* PdCo₄ [Cmcm, orthorhombic], +3% uniaxial strain along [100], other dimensions held: DFT (PBE) calculated band gap 0.0 eV
* WNbS₃Se [P3m1, trigonal]: rev-vdW-DF2 (remark: doubtful: it includes the strain energy of another functional's geometry) energy of formation -1.0 eV/atom